Computed values

With ωB97X-D3(BJ), we obtain for the gas-phase protolysis WH2Cp2 + PH3 → WH2(PH2)Cp + CpH a length of the newly formed W–P bond in the first product of 2.32 Å, a Mayer bond order of the first product's new tungsten–phosphorus bond of 1.20, a Hirshfeld partial charge on the W atom of the first product of 0.14 e, a length of the new hydrogen–carbon bond in the second reaction product of 1.11 Å and a BO_Mayer(H–C) of the new bond in product 2 of 0.92.